Computed values

When the Al1 Cr1 Mn1 Sb1(001) surface [P2₁] (film thickness 9.9 Å) is calculated with PBE, the avg. NN distance r_NN is 2.594 Å, the film thickness measured between the outermost atomic centers is 9.110 Å and the shortest interatomic contact is 2.555 Å.
We ran r2SCAN on the (001) surface of monteponite (CdO) (film thickness 14.1 Å) and found that its avg. NN distance r_NN is 2.358 Å, its film thickness measured between the outermost atomic centers is 11.83 Å and its shortest interatomic contact is 2.350 Å.
We ran PBE+D3(BJ) on a two-dimensional crystal of β-InSe (number of layers: 3) and found that its avg. NN distance r_NN is 2.661 Å, its distance between the outermost atomic planes is 22.13 Å and its average spacing between adjacent layers is 8.375 Å.
We ran PBEsol on the Al1 As1 In2 Sb2(100) surface [Imm2] (film thickness 4.4 Å) and found that its avg. NN distance r_NN is 2.560 Å, its film thickness measured between the outermost atomic centers is 2.951 Å and its shortest interatomic contact is 2.401 Å.
We ran PBE on the (100) surface of MnP-type NiSi [Pnma] (10.4 Å film) and found that its avg. NN distance r_NN is 2.285 Å, its film thickness measured between the outermost atomic centers is 9.455 Å and its shortest interatomic contact is 2.245 Å.
We ran PBEsol on the Ag2 Cd1 Li1(110) surface [Fm-3m] (film thickness 4.6 Å) and found that its avg. NN distance r_NN is 2.802 Å, its film thickness measured between the outermost atomic centers is 3.074 Å and its shortest interatomic contact is 2.799 Å.
When a (010)-oriented film of Ni1 Ti1 (thickness ~10 Å, Co replacing the outermost Ni atoms) is calculated with PBEsol, the avg. NN distance r_NN is 2.404 Å, the distance between the outermost atomic planes is 7.783 Å and the nearest-neighbour distance from a substitution site to the rest of the slab is 2.327 Å.
We ran PBE on the cubic GaSb(110) surface (film thickness 4.4 Å) and found that its avg. NN distance r_NN is 2.647 Å, its film thickness measured between the outermost atomic centers is 2.789 Å and its shortest interatomic contact is 2.647 Å.
When the Mo2 Ta1 W1(110) surface [Fm-3m] (film thickness 4.5 Å) is calculated with PBEsol, the avg. NN distance r_NN is 2.584 Å, the film thickness measured between the outermost atomic centers is 2.283 Å and the shortest interatomic contact is 2.558 Å.
When the alpha-MoB₂(10-11) surface (film thickness 6.1 Å) is calculated with r2SCAN, the avg. NN distance r_NN is 1.895 Å, the film thickness measured between the outermost atomic centers is 4.654 Å and the shortest interatomic contact is 1.680 Å.
We ran PBEsol on the P1 Sc1(11-20) surface [P6₃/mmc] (film thickness 7.4 Å) and found that its avg. NN distance r_NN is 2.538 Å, its film thickness measured between the outermost atomic centers is 5.710 Å and its shortest interatomic contact is 2.511 Å.
When the (11-20) surface of ZnSiN2 [R3m] (4.6 Å film) is calculated with PBEsol, the avg. NN distance r_NN is 1.744 Å, the film thickness measured between the outermost atomic centers is 3.608 Å and the shortest interatomic contact is 1.641 Å.
We ran PBE on the CuPt-ordered InAlP₂(11-20) surface (film thickness 4.0 Å) and found that its avg. NN distance r_NN is 2.365 Å, its film thickness measured between the outermost atomic centers is 2.656 Å and its shortest interatomic contact is 2.307 Å.
When the Th(110) surface [Fm-3m] (film thickness 8.8 Å) is calculated with r2SCAN, the avg. NN distance r_NN is 3.422 Å, the film thickness measured between the outermost atomic centers is 6.757 Å and the shortest interatomic contact is 3.379 Å.
We ran PBEsol on the Mo2 W1(10-10) surface [P-3m1] (film thickness 15.4 Å) and found that its avg. NN distance r_NN is 2.628 Å, its film thickness measured between the outermost atomic centers is 13.74 Å and its shortest interatomic contact is 2.509 Å.
When the Ge1 La1 Pt2 Si1(100) surface [P4/nmm] (film thickness 8.7 Å) is calculated with PBE, the avg. NN distance r_NN is 2.601 Å, the film thickness measured between the outermost atomic centers is 6.804 Å and the shortest interatomic contact is 2.414 Å.
When a two-dimensional crystal of I1 P1 W1 [P6₃mc] (number of layers: 3) is calculated with PBE+D3(BJ), the avg. NN distance r_NN is 2.558 Å, the distance between the outermost atomic planes is 15.99 Å and the average spacing between adjacent layers is 6.232 Å.
We ran PBE+D3(BJ) on a two-dimensional crystal of Hf1 Se4 Sn1 [C2/m] (number of layers: 2) and found that its avg. NN distance r_NN is 2.687 Å, its distance between the outermost atomic planes is 9.367 Å and its average spacing between adjacent layers is 6.163 Å.
We ran PBEsol on the Mo1 W1(010) surface [Cmmm] (film thickness 6.7 Å) and found that its avg. NN distance r_NN is 2.661 Å, its film thickness measured between the outermost atomic centers is 4.297 Å and its shortest interatomic contact is 2.660 Å.
When a sheet of Pt4Se3S3Te2 is calculated with PBE+D3(BJ), the avg. NN distance r_NN is 2.491 Å, the distance between the outermost atomic planes is 7.861 Å, the cell length a is 3.743 Å, the lattice parameter b is 6.477 Å, the average distance d_avg from Se to the 3 nearest atoms is 2.549 Å and the average distance d_avg from S to the 3 nearest atoms is 2.441 Å.
When the N4 Ti7 Zr1(010) surface [Amm2] (film thickness 7.0 Å) is calculated with PBE, the avg. NN distance r_NN is 2.045 Å, the film thickness measured between the outermost atomic centers is 6.044 Å and the shortest interatomic contact is 1.984 Å.
When a two-dimensional crystal of Bi1 S3 Sb1 [R3m] (number of layers: 3) is calculated with PBE+D3(BJ), the avg. NN distance r_NN is 2.735 Å, the distance between the outermost atomic planes is 24.89 Å and the average spacing between adjacent layers is 9.163 Å.
When the Cd3 Mg1(111) surface [Pm-3m] (film thickness 7.7 Å) is calculated with PBE, the avg. NN distance r_NN is 3.148 Å, the film thickness measured between the outermost atomic centers is 5.544 Å and the shortest interatomic contact is 3.144 Å.
We ran PBEsol on a (11-20)-oriented film of N1 Nb1 (thickness ~9 Å, Ta replacing the outermost Nb atoms) and found that its avg. NN distance r_NN is 2.136 Å, its distance between the outermost atomic planes is 7.140 Å and its nearest-neighbour distance from a substitution site to the rest of the slab is 2.032 Å.